DFT results

Calculations on BaSiS$_{3}$ (space group C2/c, no. 15) with r2SCAN+rVV10 yield a VB1–VB2 splitting of 0.00 eV. With r2SCAN+rVV10, we obtain for C$_{14}$H$_{18}$N$_{4}$O$_{4}$S$_{2}$ (space group P$\bar{1}$, no. 2) an avg. Bader charge (C) of 0.18 e, an avg. Bader charge (H) of 0.15 e, an avg. Bader charge (O) of -1.05 e, an avg. Bader charge (N) of -0.90 e and an avg. Bader charge (S) of 1.24 e. With r2SCAN, we obtain for Al$_{2}$GaAu$_{3}$ (space group P2$_{1}$/m, no. 11) an elastic tensor component C$_{44}$ of 35.9 GPa, an elastic tensor component C$_{55}$ of 51.5 GPa, an elastic tensor component C$_{66}$ of 72.2 GPa, an elastic tensor component C$_{15}$ of 8.6 GPa, an elastic tensor component C$_{25}$ of -0.6 GPa and an elastic tensor component C$_{35}$ of 13.3 GPa. With r2SCAN, we obtain for PdFeSb$_{6}$ (space group C2/m, no. 12) a ΔE$_{f}$ of -0.1 eV/atom. Calculations on RbClF$_{2}$ (space group P6$_{3}$/mmc, no. 194) with r2SCAN yield a computed lowest direct bandgap of 3.90 eV. Calculations on Nb$_{2}$O$_{5}$ (niobium pentoxide) (space group P$\bar{1}$, no. 2) with r2SCAN yield a Bader volume averaged over Nb sites of 9.4 Å³ and a Bader volume averaged over O sites of 15.0 Å³. Calculations on Bi$_{2}$Ca$_{2}$BaO$_{7}$ (space group I4/mmm, no. 139) with r2SCAN yield a volume-normalized absorption cross section of a small nanosphere in water (400–700 nm) of 6.2 μm²/μm³ and a volume-normalized absorption cross section of a small nanosphere in water (700–1350 nm) of 28 μm²/μm³. With r2SCAN, we obtain for Co$_{2}$Ca$_{2}$Si$_{2}$C (space group C2/m, no. 12) an elastic tensor component C$_{46}$ of 4.6 GPa.